DFT results

- cubic ZnGa₂O₄ (100) with a hexagonal InN (11-20) overlayer: r2SCAN+rVV10 with HSE06 band edges ΔEv (film relative to the substrate) 1.57 eV, ΔEc (film relative to the substrate) -2.16 eV
- cubic ZnS (110) with an orthorhombic Al₄CO₄ (110) overlayer: r2SCAN+rVV10 with HSE06 band edges ΔEv (film relative to the substrate) -0.41 eV, ΔEc (film relative to the substrate) 1.39 eV
- tetragonal Dy₂O₂Te (103) with a cubic RbBr (110) overlayer: r2SCAN+rVV10 with HSE06 band edges (remark: 4f levels left out) ΔEv (film relative to the substrate) -2.77 eV, ΔEc (film relative to the substrate) 0.93 eV
- Pnma LaYO3(100) on Pmc21 ScAlN2(010) [wurtzite (10-10)]: r2SCAN+rVV10 with HSE06 band edges ΔEv (film relative to the substrate) -1.49 eV, ΔEc (film relative to the substrate) 0.66 eV
- trigonal ZrSe₂ (0001) with an ε-GaSe (0001) overlayer: r2SCAN+rVV10 with HSE06 band edges ΔEv (film relative to the substrate) 0.37 eV, ΔEc (film relative to the substrate) 1.30 eV
- cubic CsAu (110) with a SiC (110) [F-43m] overlayer: r2SCAN+rVV10 with HSE06 band edges ΔEv (film relative to the substrate) -0.24 eV, ΔEc (film relative to the substrate) 0.92 eV
- Cmcm TlI(111) on R-3m NaHoS2(0001): r2SCAN+rVV10 with HSE06 band edges (remark: 4f levels left out) ΔEv (film relative to the substrate) 0.39 eV
- X₁-La₂SiO₅ (100) with a cubic Lu₂O₃ (100) overlayer: r2SCAN+rVV10 with HSE06 band edges ΔEv (film relative to the substrate) 0.61 eV, ΔEc (film relative to the substrate) 0.09 eV
- cubic Ge (110) with a tetragonal AlGaAs₂ (112) [zincblende (110)] overlayer, lattice match 2: r2SCAN+rVV10 with HSE06 band edges (remark: not checked against measurements) ΔEv (film relative to the substrate) -0.93 eV, ΔEc (film relative to the substrate) 0.15 eV
- R3m MoS2(0001) on I-42d AgInSe2(103): r2SCAN+rVV10 with HSE06 band edges ΔEv (film relative to the substrate) 0.35 eV, ΔEc (film relative to the substrate) 0.88 eV
- orthorhombic SiSe₂ (110) with a monoclinic ScTaO₄ (010) overlayer: r2SCAN+rVV10 with HSE06 band edges ΔEv (film relative to the substrate) -1.85 eV, ΔEc (film relative to the substrate) 1.29 eV
- Fm-3m PbS(111) on P63mc CdS(0001)A: r2SCAN+rVV10 (remark: this method missed its lab check) ΔEv (film relative to the substrate) 1.49 eV, ΔEc (film relative to the substrate) 0.14 eV
- P4/nmm SrTiN2(001) on P21/m ZrS3(001): r2SCAN+rVV10 with HSE06 band edges ΔEv (film relative to the substrate) 1.31 eV, ΔEc (film relative to the substrate) 1.26 eV
- R-3m Ba3V2O8(01-12) on Pnma YScO3(001): r2SCAN+rVV10 with HSE06 band edges ΔEv (film relative to the substrate) -1.40 eV, ΔEc (film relative to the substrate) -2.36 eV
- tetragonal InGaAs₂ (100) [zincblende (110)] with a tetragonal ZnSnAs₂ (110) overlayer: r2SCAN+rVV10 (remark: not checked against measurements) ΔEv (film relative to the substrate) 0.03 eV, ΔEc (film relative to the substrate) 0.07 eV
- tetragonal PrOCl (001) with a monoclinic Bi₂In₄S₉ (100) overlayer: r2SCAN+rVV10 with HSE06 band edges (remark: 4f levels left out) ΔEv (film relative to the substrate) 0.59 eV, ΔEc (film relative to the substrate) -3.00 eV